Simulation summary

Task: estimate the DFT (r2SCAN) result for the Ra3Ba13O16(100) surface (No. 229).
Answer: surface energy γ 0.40 J/m²

Task: estimate the DFT (r2SCAN) result for Cu5Sn4 (No. 44).
Answer: volume 17.6 Å³ per atom

Q: What does DFT (r2SCAN) give for the RaTaO3(211) surface (No. 221)?
A: The surface energy γ is 1.37 J/m².

Task: estimate the hybrid DFT (HSE06) result for YCu3Al2O6 (No. 12).
Answer: calculated E_g 3.42 eV

Q: What does DFT (r2SCAN) give for CdZn2SiAs2S2 (P-4m2)?
A: The calculated E_g is 0.85 eV.

Q: What does DFT (r2SCAN) give for HoB4 (P4/mbm)?
A: The ΔH_f is -0.67 eV per atom.

Task: estimate the DFT (r2SCAN) result for the MnSn2(101) surface (No. 140).
Answer: work function Φ 4.16 eV

Q: What does DFT (r2SCAN) give for ScHfN2 (No. 123)?
A: The shear modulus G is 191 GPa and the Young's modulus is 457 GPa.

Q: What does RPBE give for the Ni5As5Te3(001) surface (No. 12)?
A: The adsorption energy of atomic hydrogen at the GGA-RPBE level is 0.41 eV.

Task: estimate the DFT (r2SCAN) result for the NiGa16TiSn6O40(10-1) surface (No. 1) (spin polarization neglected).
Answer: surface energy γ 1.04 J/m²

Q: What does an estimate of Ce³⁺'s light (r2SCAN+U ΔSCF and a learned potential's force constants) give for Li2Ba2SrCaSi2N6 (No. 15)?
A: The estimated Ce³⁺ Stokes shift is 0.67 eV and the estimated FWHM of each of the two Ce³⁺ emission bands at 300 K is 338 meV.

Q: What does DFT (r2SCAN) give for La5Si3 (No. 193)?
A: The ΔH_f is -0.65 eV per atom.

Q: What does DFT (r2SCAN) give for CaReO4 (No. 88)?
A: The ΔH_f is -2.36 eV per atom.

Q: What does r2SCAN+U+rVV10 give for MnHAsO3 (No. 162) (remark: the magnetic order is undecided)?
A: The magnetization M is 0.14 Bohr magnetons per atom.

Task: estimate the DFT (r2SCAN) result for InGa3O6 (Cm).
Answer: volume 11.4 Å³ per atom

Task: estimate the hybrid DFT (HSE06) result for Ca3SnTe5 (I-4m2).
Answer: calculated E_g 0.35 eV

Task: estimate the DFT (r2SCAN) result for Ba3Ni17Ga10 (No. 166).
Answer: shear modulus G 33 GPa and Young's modulus 89 GPa

Task: estimate the DFT (r2SCAN) result for SrYScO4 (No. 62).
Answer: bulk modulus B_0 140 GPa

Q: What does DD-RSH-CAM with spin-orbit coupling give for hexagonal La2O3 (P-3m1)?
A: The calculated lowest direct band-to-band transition energy minus band gap in DD-RSH-CAM is 0.16 eV.

Task: estimate the r2SCAN+rVV10 result for the (001) surface of Rb3CoSe3 (Cmce).
Answer: surface energy γ 0.22 J/m²

Task: estimate the r2SCAN+U result for Sr2FeScO5 (No. 26).
Answer: calculated E_g 2.96 eV

Q: What does r2SCAN+rVV10 give for the Ba3Sr(O2)4(100) surface (No. 13)?
A: The EA (semi-local DFT) is 1.83 eV and the depth of the valence band maximum below the vacuum level in semilocal DFT is 4.54 eV.

Task: estimate the hybrid DFT (HSE06) result for alpha-Cs2MoO4 (Pnma).
Answer: calculated min. direct gap 6.19 eV and calculated E_g^SOC 6.17 eV

Q: What does DFT (r2SCAN) give for the (0001) surface of Tc3RuO (P-3m1)?
A: The surface energy γ is 0.04 J/m².